Computed values

crystal	space group	system	method	result
iridium aluminum bismuth antimonide IrAl₃₁Bi₁₆Sb₁₆	C2	(11-1) face	r2SCAN+rVV10	surface formation energy 0.6 J/m2
Nb6RuZn	Pm-3	(100) surface	r2SCAN	surface formation energy 2.5 J/m2
Sc5ZrCo4	P4/mmm	-	r2SCAN	bulk modulus 89 GPa
MoPd4	R-3m	(0001) surface	RPBE	energy of hydrogen adsorption with the revised Perdew–Burke–Ernzerhof (RPBE) functional -0.41 eV; energy of sulfur adsorption with the revised Perdew–Burke–Ernzerhof (RPBE) functional -1.069 eV; RPBE adsorption energy of H relative to that of S 0.66 eV
Cs4BaI6	R-3c	-	r2SCAN	enthalpy of formation -1.9 eV atom⁻¹
magnesium titanium nitride MgTi₄N₅	Immm	-	r2SCAN+rVV10, quasi-harmonic to first order	r2SCAN-calculated average linear thermal expansivity at T = 300 K 7.5 ×10⁻⁶ K⁻¹; linear thermal expansivity α averaged from 300 K to 1000 K using the r2SCAN meta-GGA 9.3 ×10⁻⁶ K⁻¹; r2SCAN Grüneisen parameter γ at 300 K 1.86; (∂P/∂T)_V at 300 K (r2SCAN) 5.97 MPa/K
MgIn₂GeN₄	Pmn2₁	(110) face	r2SCAN+rVV10	ionization potential 5.0 eV
barium lead tungsten oxide Ba₇PbW₁₆O₄₈	C2/m	-	PBEsol	average volume per atom 15 A^3/atom